When trigonal CsIrSe2 (space group #164) (on the lattice of CsIrS2) is calculated with optB86b-vdW, the theoretical band gap is 0.9 eV.

When monoclinic GaIn3P3Sb (space group #8) is calculated with PET-OMat-S (machine-learned potential), the lowest optical phonon at the zone centre (negative if imaginary) is 34.99 cm⁻¹.